Simulation summary

| crystal | system | method | remark | result |
|---|---|---|---|---|
| unsupported 2-cation-layer ZrO2 (001) slab cleaved from the monoclinic P21/c phase | surface oxygen replaced by fluorine (2 F per O), 2 O exchanged per side per 27 Å² | r2SCAN on r2SCAN+rVV10 geometries | not checked against measurements | surface energy per unit area (mean of both faces, relative to the crystal and free HF and H2O at 0 K) -1.12 J/m^2; energy above the monoclinic bulk (space group P21/c), with HF and H2O referenced to the free molecules at 0 K -938.9 meV per cation; substitution energy per O replaced with 2 F, relative to the clean slab, with HF as reactant and H2O as by-product (negative if exothermic) -2.453 eV; size of the vacuum-level shift from one face to the other 0.00 eV |
| free-standing (100) slab of tetragonal (P42/nmc) HfO2 with 8 cation layers | orientation given for a 3.6 × 3.6 × 5.2 Å bulk cell, each surface carrying 1 adsorbed HF per 37 Å² | one-shot HSE06 on r2SCAN+rVV10 orbitals and geometries | not checked against measurements; it may have no barrier to the lower form; only metastable | surface energy per unit area (mean of both faces, relative to the crystal and free HF at 0 K) 0.39 J/m^2; total energy referenced to the bulk monoclinic (P21/c) crystal and isolated HF molecules at T = 0 K 267.9 meV per cation |